Simulation summary

At the MACE-MPA-0 (machine-learned potential) level, Cu2ZnSiTe4 [Aem2] shows a heat of formation of -0.14 eV per atom.

According to OFR2, In5CuAg4 [P3m1] (remark: doubtful: it includes the strain energy of another functional's geometry) has a heat of formation of 0.07 eV per atom.

According to r²SCAN+SOC, IrZrSi [Pnma] has a heat of formation of -1.20 eV per atom.

According to SCAN, Sn3Ge3Se2Te4 [Cm] (remark: doubtful: it includes the strain energy of another functional's geometry) has a heat of formation of -0.17 eV per atom.

At the DFT (LDA) level, Ga2Al2NAs3 [P-4m2] shows a heat of formation of -0.35 eV per atom.

According to LAK, NbHfS4 [P2/m] (remark: doubtful: it includes the strain energy of another functional's geometry) has a heat of formation of -1.44 eV per atom.

According to DFT-r2SCAN, TlOsBr6 [R-3m] (remark: doubtful: it includes the strain energy of another functional's geometry) has a heat of formation of -0.57 eV per atom.

According to DFT-r2SCAN, Zn2Ge2PAs3 [Amm2] has a heat of formation of -0.17 eV per atom.

According to DFT-PBEsol, CsGeBiCl6 [P312] has a heat of formation of -1.24 eV per atom.

According to WC, MnScC2 [P4/nmm] has a heat of formation of -0.35 eV per atom.

At the DFT-r2SCAN level, NaCuC2 [P4/mmm] shows a heat of formation of 0.22 eV per atom.

According to SevenNet-l3i5 (machine-learned potential), Al2BaGeO6 [R-3] has a heat of formation of -2.62 eV per atom.